ordered Mg0.4Cd0.6S0.2Se0.8 [Cm, #8], neutral Se vacancy (VSe) (site 2 of 4), 30-atom host supercell, chemical potentials taken from the elemental phases
functional: MACE-MPA-0 (machine-learned potential)
ΔE_f: 2.58 eV